formula	symmetry	system	theory	remark	hole effective mass (harmonic mean over directions) [mₑ]
monoclinic Bi4PO4I	C2/m, #12	biaxially strained by +0.75% in the (001) plane	PBEsol	doubtful: the gap is so narrow that the bands may be inverted	0.392